Calculated properties

NpAg2BaBr8 (space group #2), Np-237 Mossbauer data by r2SCAN → Np isomer shift relative to NpAl2 -1 mm/s
BaNpP2O8 (space group #15), Np-237 Mossbauer data by r2SCAN → Np isomer shift relative to NpAl2 -4 mm/s
VNpNa2O6 (space group #12), Np-237 Mossbauer data by r2SCAN → Np isomer shift relative to NpAl2 -61 mm/s
Tl2NpCl4F2 (space group C2/m), 237Np Mössbauer spectrum by r²SCAN+rVV10 → Np isomer shift relative to NpAl2 -7 mm/s
NpF5 (space group I4/m), 237Np Mössbauer spectrum by r²SCAN+rVV10 → Np isomer shift relative to NpAl2 -36 mm/s
NpY2La3N6 (space group #12), Np-237 Mossbauer data by r2SCAN → Np isomer shift relative to NpAl2 -11 mm/s
K4Y3NpSe8 (space group R-3m), 237Np Mössbauer spectrum by r²SCAN+rVV10 → Np isomer shift relative to NpAl2 22 mm/s
NpCrNa2O6 (space group #14), Np-237 Mossbauer data by r2SCAN → Np isomer shift relative to NpAl2 -79 mm/s